Simulation summary

β-Si$_3$N$_4$ in P6$_3$/m, C–C complex (C$_{\mathrm{Si}}$–C$_{\mathrm{Si}}$), charge +1, spin 1/2, about Cs symmetry, nucleus: N with 1 C at 1.46 Å and 1 Si at 1.79 Å, with the most spin
functional: PBEsol on HSE06 geometries
isotropic hyperfine parameter A$_{iso}$ of ¹⁴N: 23.4 MHz
dipolar hyperfine coupling T of ¹⁴N (A∥ = A$_{iso}$ + 2T): 34.0 MHz
¹⁴N NQCC: -4.81 MHz
spin density integrated over the atom's Voronoi cell: 0.688 electrons

Nb/N co-substituted polar orthorhombic ZrO$_2$, Nb at 12.5% of the cation sublattice and N at 6.25% of the anion sublattice, cell and ions relaxed to zero stress, single Zr$_{28}$Nb$_4$O$_{60}$N$_4$ SQS cell
functional: r2SCAN+rVV10
remark: not checked against measurements
mean electronic dielectric constant: 5.50

amorphous phase of In-Ga-Zn-O with 4:1:1 cation stoichiometry, O atom (bonded to 3 In; 3.92 Å from the defect) at interstitial H (charge +1; as a hydroxyl; nearest metals Ga at 2.5 Å, In at 2.5 Å, In at 2.5 Å, Zn at 2.7 Å and In at 3.3 Å)
functional: HSE06 on r2SCAN geometries
remark: such values missed their lab check; a learned potential made the glass
¹⁷O QCC (C_Q): 5.50 MHz

Hf(MeCp)2Me(OMe) adsorbed on bare Co(0001), intact molecule, surface coverage 0.68 nm^-2
functional: rev-vdW-DF2
remark: the same calculation in r2SCAN+rVV10 missed its lab check; at best metastable, as a reacted form is lower in r2SCAN+rVV10
E$_{ad}$ (negative values indicate attraction to the surface): -1.26 eV

gaseous C6H7 (SMILES [CH]1C=CC=CC1)
functional: ωB97M-V//ωB97X-D3(BJ)
remark: not checked against measurements
adiabatic electron affinity: 0.47 eV

Fe3 cluster adsorbed on monolayer MoS$_2$, most stable flat-lying geometry
functional: r2SCAN+rVV10
d$_{min}$(Fe-Fe) in the cluster: 2.39 Å
d$_{min}$ to surface S: 2.19 Å
net Bader charge of the cluster: 1.58 e
μ$_{spin}$(cluster), Hirshfeld: 8.7 μ_B
cluster adhesion energy referenced to the unrelaxed gas-phase cluster in its supported shape (positive means bound): 3.52 eV

Si4O5N2 on Si(001), Si dangling bond (backed by three Si, a model of the Pb1 centre) near the interface, 1.0 Å into the Si from interface 2, total charge 0, reaction: Si-H → bare Si + H in a nearby bond
functional: RPBE + transition-state theory with a kT/h prefactor
remark: one path at one site in one model; the same calculation in HSE06 missed its lab check
decadic logarithm of the forward rate constant in 1/s, corrected for zero-point energy, at 125 °C: -14.5
decadic logarithm of the forward rate constant in 1/s, corrected for zero-point energy, at 400 °C: -3.1

Si dangling bond with back-bonds to two Si and one Ge near the interface between the HfO$_2$/SiO$_2$ bilayer and Si$_{0.75}$Ge$_{0.25}$(001) pseudomorphic to Si, 0.4 Å into the Si0.75Ge0.25 from interface 1, the upper (001) face of Si0.75Ge0.25 against SiO2, total charge +1, reaction: Si-H + H on an anion → bare Si + H2
functional: HISS + transition-state theory with a kT/h prefactor
remark: one path at one site in one model; the same calculation in HSE06 missed its lab check
base-10 logarithm of the reverse rate constant (s⁻¹) including zero-point energy at 125 °C: 1.6
base-10 logarithm of the reverse rate constant (s⁻¹) including zero-point energy at 400 °C: 6.4

R3m-phase InGaZnO$_4$ doped on the Ga site at Ta/(Ta + Ga) = 25 at.% (3.1×10²¹ Ta atoms/cm³), non-SOC calculation, crystal with distinct Ga and Zn layers, ordered array of charge-neutral dopants, undoped lattice constants from r2SCAN
functional: TASK on r2SCAN geometries
remark: not checked against measurements
mean energy of the second-lowest majority-spin Ta d level in the conduction band (above the valence band edge): 5.61 eV
bottom of the second-lowest majority-spin Ta d level in the conduction band (above the valence band edge): 5.18 eV
top of the second-lowest majority-spin Ta d level in the conduction band (above the valence band edge): 5.96 eV
filling of the second-lowest majority-spin Ta d level in the conduction band: 0.0 %
share on Ta of the second-lowest majority-spin Ta d level in the conduction band: 57 %

antipolar Pbca-ZrO$_2$ with 6.25% of the host cations replaced by aluminum and 1.56% of the oxygen sites left vacant to compensate, epitaxial constraint: polar phase (001), biaxial strain +3%, orientation of lowest energy for this phase, 1 SQS, Zr$_{30}$Al$_2$O$_{63}$
functional: DFT (LDA)
remark: not checked against measurements
relative phase energy with the monoclinic film taken as zero: 87.9 meV per formula unit

α-quartz SiO$_2$ in P3$_2$21, C–Cu complex (C$_{\mathrm{Si}}$–Cu$_{\mathrm{i}}$), charge +2, spin 1/2, about C1 symmetry, nucleus: Cu with 3 O at 1.80 to 2.14 Å and 1 Si at 2.61 Å, part of the defect and with the most spin
functional: DFT-HSE06
remark: transition-metal guests' couplings missed their lab check; much of the isotropic part may be the PAW potential's error; the orbital term is left out, and may be large
⁶³Cu isotropic hyperfine constant: 520 MHz

amorphous phase of In-Ga-Zn-O with 1:4:1 cation stoichiometry, O atom (neighbours Ga at 1.82 Å (which has 4 O), Ga at 1.93 Å (3 O), In at 2.18 Å (5 O); 3.2 Å from the defect) at an O vacancy (charge +1; the missing O was bonded to 1 In and 3 Ga; nearest metals Ga at 1.8 Å, Ga at 2.1 Å, Ga at 2.5 Å, In at 2.5 Å and Ga at 3.2 Å)
functional: DFT-r2SCAN
remark: a learned potential made the glass; this form is never the stable one in HSE06
s-like net spin within the atom's PAW radius: 0.007 electrons
p-projected spin density integrated over the atomic PAW sphere: 0.062 electrons

hexagonal PtPb, DFT-r2SCAN optimised crystal structure
functional: PBEsol + Boltzmann transport with a constant relaxation time
remark: the same calculation in r2SCAN missed its lab check on Hall coefficients for a constant mean free path; the mean Hall coefficient's sign depends on the scattering that is assumed
low-field ordinary Hall constant at 295 K for a field applied along the a direction (positive if hole-like): 0.199 ×10⁻¹⁰ m³/C
ordinary part of the weak-field Hall coefficient at 295 K for H//c (R$_H$ < 0 if electron-like): 0.020 ×10⁻¹⁰ m³/C
ordinary ⟨R$_H$⟩ (295 K, B → 0, orientation average): 0.139 ×10⁻¹⁰ m³/C

bare NiSi (010) substrate (Pnma axes, b < a, c), Cl atom (bonded to Zr, and to 2 Ni of the surface) of intact adsorbed ZrCl4, adsorbed at an areal density of 0.89/nm²
functional: RPBE ΔSCF on r2SCAN+rVV10 geometries
remark: not checked against measurements; the thin slab distorts; the surface is metastable, as it has a lower form; a bond of the surface opens
Cl 2p3/2 core-electron binding energy shift (ΔCEBE) relative to Cl bound to Zr in an isolated ZrCl$_4$ molecule once the adsorbate-free substrate's work function is added: -2.13 eV

Pt in Fm$\bar{3}$m, intrinsic stacking fault (ISF) on (111), 3% compressive strain normal to the plane, including the work done against the constant normal stress
functional: LDA on r2SCAN geometries
remark: not checked against measurements
planar fault energy: 419 mJ/m²

melt-quenched amorphous InGaZnO$_4$ (quench rate 270 K/ps), Ga atom (bonded to 4 O; 2.62 Å from the defect) at interstitial H (charge +1; as a hydroxyl; nearest metals Zn at 2.3 Å, In at 2.6 Å, Ga at 2.6 Å, Zn at 2.7 Å and In at 3.0 Å)
functional: DFT-r2SCAN
remark: not checked against measurements; a learned potential made the glass; without the cell's charged background, about 0.2 eV higher per unit of positive charge; with the core hole its sign may differ
initial-state Ga 1s core-level shift (CLS) from the mean Ga binding energy in the defect-free film: 0.13 eV
initial-state Ga 1s core-level shift (CLS) from the same atom's binding energy in the pristine structure: -0.20 eV

Ru(0001) (one adatom), reaction Ru* + 2 Hacac(g) → Ru(acac)2(g) + H2(g) at the added Ru atom (originally bonded to 3 Ru), 1.57 nm² surface cell
functional: rev-vdW-DF2//r2SCAN+rVV10
remark: not checked against measurements; its electronic state is in doubt
ΔE$_{overall}$ per atom removed: 0.85 eV

(001)Si/HfO$_2$ structure, O atom (bonded to 4 Hf at 2.03 to 2.35 Å; 3.8 Å into the amorphous HfO2 from the interface) in a stack
functional: PBEsol ΔSCF on HSE06 geometries
remark: atoms' shifts narrowly missed their lab check; one small model of the interface
O 1s CLS vs. mean BE inside a-HfO$_2$: 0.05 eV
initial-state ΔBE(O 1s) vs. mean line in the a-HfO$_2$ interior: 0.15 eV
final-state (relaxation) component of the O 1s chemical shift referenced to the mean peak position inside the amorphous HfO$_2$: -0.10 eV

wurtzite-structure GaN with 33.3% of its cation sites occupied by Sc, (0001)-oriented film at +1% biaxial strain, single Ga$_{32}$Sc$_{16}$N$_{48}$ special quasirandom structure
functional: DFT-PBEsol
remark: not checked against measurements
c-axis longitudinal speed of sound under open-circuit conditions: 6.76 km/s

the aqueous cleavage of the Si-N bond of Si(NH2)F2-NH2 (a cluster model of silicon nitride) by H3PO4, 3 further explicit waters, etchant at 1 mol/L, associative path
functional: ωB97M-V/C-PCM//B3LYP-D4
remark: this method missed its lab check
relative Gibbs energy of intermediate 4 (adduct, 25 °C, separated reactants taken as zero): -49.6 kJ/mol
ΔG (separated reactants → TS4, Si–O bond forms, T = 25 °C): -29.6 kJ/mol
free-energy difference at 25 °C (fifth intermediate, an adduct, minus separated reactants): -68.1 kJ/mol
free energy of the sixth intermediate, an adduct, with respect to the isolated reactants at 25 °C: -96.5 kJ/mol
Gibbs energy ΔG of transition state 6 (silicon–nitrogen bond cleavage) at 25 °C referenced to the reactants at infinite separation: -36.8 kJ/mol
G(product complex) − G(separated reactants) at 25 °C: -98.4 kJ/mol

amorphous phase of In-Ga-Zn-O with 1:2:1 cation stoichiometry, O atom (neighbours Ga at 1.87 Å (which has 5 O), Zn at 1.97 Å (3 O), Zn at 2.04 Å (4 O), In at 2.40 Å (6 O); 2.4 Å from the defect) at an O vacancy (charge 0; the missing O was bonded to 1 Ga and 3 Zn; nearest metals Zn at 1.5 Å, Zn at 1.6 Å, Zn at 1.6 Å, Ga at 2.7 Å and In at 3.5 Å)
functional: HSE06 ΔSCF on r2SCAN geometries
remark: not checked against measurements; a learned potential made the glass
O 1s core-level shift (CLS) from the mean O binding energy in the pristine film: -0.59 eV

wurtzite GaN in P6$_3$mc, Cr substitutional on Ga (Cr$_{\mathrm{Ga}}$), q = +1, S = 2/2, n$_{def}$ = 1×10²⁰ cm⁻³, without phonon–carrier scattering, orientational average
functional: PBEsol (partly with r2SCAN force constants) + T-matrix and Boltzmann transport
remark: the same calculation in r2SCAN missed its lab check on dopants that give free carriers; the defect's scattering is probably a little low; leaves out scattering by the defect's spin or reorientation; the change in the bonds probably reaches beyond the atoms calculated; from a small supercell, whose images affect the defect strongly
κ$_L$ (300 K, boundary MFP 20 nm): 18.7 W/mK
κ$_L$ (300 K, boundary MFP 100 nm): 48.0 W/mK
κ$_L$ (300 K, boundary MFP 1000 nm): 104 W/mK

gas-phase dissociative attachment (e + BF(OH)$_2$ → OH⁻ + BF(OH))
functional: PBE0-D3(BJ)//ωB97X-D3(BJ)
remark: not checked against measurements
0 K thermochemical threshold energy: 4.59 eV

diamond cubic Si in Fd$\bar{3}$m, Ga–C complex (Ga$_{\mathrm{Si}}$–C$_{\mathrm{i}}$), spin magnetic moments of 1 and 0 μB in charge states 0 and -1, respectively, metastable in charge state -1
functional: DD-r2SCAN
remark: such values missed their lab check
vertical defect-to-conduction-band transition energy, initial charge -1: 0.19 eV
vertical photoluminescence energy for hole capture at charge -1: 0.96 eV
vertical photoionisation energy for hole release from charge state 0: 1.11 eV

OH-terminated α-Al$_2$O$_3$(0001) with a bridging-OH coverage of 15.3 per nm², reaction O-AlMe(OiPr)* + H2O → O-Al(OH)(OiPr)* + CH4 (co-reactant's ligand exchange; following O-H* + AlMe2(OiPr) → O-AlMe(OiPr)* + CH4; the grafted Al is bonded to one O and one OH of the surface), 1.37 nm² surface cell
functional: ωB97M-V//r2SCAN+rVV10
remark: r2SCAN+rVV10 missed its lab check on barriers
activation barrier relative to the adsorbed state: 0.85 eV
relative energy of the transition state (zero = separated reactants): 0.07 eV
reverse activation energy from the adsorbed products: 1.81 eV

reaction intermediate (MoO$_2$F$_2$ + HCHO → Mo(HCOO)(OH)F$_2$, addition, gas phase), singlet, whose only reacting bonds are the old H-C and the new C-O
functional: PBE0-D3(BJ)//ωB97X-D3(BJ)
remark: not checked against measurements
298 K enthalpy referenced to the isolated reactants: -27.0 kJ/mol

an O vacancy with added H near the interface of Al2O3 on GaN(0001), 0.8 Å into the amorphous Al2O3 from interface 1, the Ga face, (0001), of GaN against Al2O3
functional: DFT-r2SCAN
remark: one site in one model; the passivant doesn't stay bonded at the defect; includes a wider rearrangement of the stack; its depth differs with its charge; the same calculation in HSE06 missed its lab check
thermodynamic charge transition level ε(+3/+1) referenced to the GaN valence band maximum: 0.83 eV

cleavage of hydrogen from surface-bound SiH$_2$I, with SiHI and H both staying adsorbed, on tetragonal MoSi$_2$(112) terminated by silicon
functional: rev-vdW-DF2
remark: this method missed its lab check
barrier height from the adsorbed reactant to the transition state: 0.64 eV

m-HfO$_2$, Ti substitutional on Hf (Ti$_{\mathrm{Hf}}$), charge -1, spin 1/2, about C1 symmetry, nucleus: Hf with 7 O at 2.05 to 2.26 Å, 3.4 Å from the atom with the most spin
functional: PBEsol on HSE06 geometries
spin density integrated over the atom's Voronoi cell: 0.006 electrons

reaction Ti(Cp)* → Ti(cyclo[CCHCHCHCH])* + H* on Si-terminated C49-TiSi2(021) (axes a < c < b)
functional: rev-vdW-DF2
C-H bond length in the transition state (breaking bond): 1.65 Å
absolute value of the transition-state imaginary frequency, frozen slab: 1304 cm^-1
net adsorbate charge at the transition state from Bader analysis: 0.01 e
ZPE correction to the forward barrier: -0.20 eV

SiCl$_3$CH$_3$(a) → CH$_3$(a) + SiCl$_3$(a) on the molybdenum (110) surface
functional: harmonic transition-state theory on r2SCAN+rVV10//rev-vdW-DF2
remark: the same calculation in rev-vdW-DF2 missed its lab check on barriers; the path may rise further; only an estimate, as no saddle converged; further bonds break past the saddle
log₁₀ of the forward rate constant k$_f$ (s⁻¹) at 200 °C: 10.7
log₁₀ of the forward rate constant k$_f$ (s⁻¹) at 300 °C: 10.9
log₁₀ of the forward rate constant k$_f$ (s⁻¹) at 400 °C: 11.1
log10(k$_{rev}$/s⁻¹) at 300 °C, per site at unit coverages: -4.0
log10 of the reactive uptake coefficient per gas-surface collision at T = 300 °C: 0.0

gas-phase dissociative ionization e⁻ + Co(EtCp) → Co + EtCp⁺ + 2 e⁻
functional: ωB97M-V//ωB97X-D3(BJ)
remark: not checked against measurements; unsure, as CCSD(T) disagrees; a ground state's spin is unsure
0 K thermochemical threshold energy: 10.87 eV